Computed values

crystal & space group & case & theory & remark & net spin on the atom (in its Voronoi cell) [electrons] \\
\hline
Si (elemental silicon) & - & As–Zn defect pair (AsSi–ZnSi), charge 0, spin 1/2, about Cs symmetry, nucleus: Si with 1 Zn at 2.34 Å and 3 Si at 2.34 Å, 3.96 Å from the atom with the most spin & PBEsol on HSE06 geometries & - & 0.010 \\
monoclinic hafnium dioxide & P2₁/c & N–N defect pair (NO–NO), charge +1, spin 1/2, on the O site with 3 Hf at a mean 2.08 Å and the O site with 3 Hf at a mean 2.08 Å, about C1 symmetry, nucleus: Hf with 6 O at 2.05 to 2.25 Å and 1 N at 2.19 Å, 2.19 Å from the atom with the most spin & DD-PBE0 on HSE06 geometries & - & 0.006 \\
4H-carborundum & - & H–O defect pair (Hᵢ–Oᵢ), 4H polytype, charge 0, spin 1/2, about C1 symmetry, nucleus: Si with 3 C at 1.83 to 1.89 Å and 1 O at 1.87 Å, with the most spin & DD-PBE0 on HSE06 geometries & this charge is never the stable one & 0.197 \\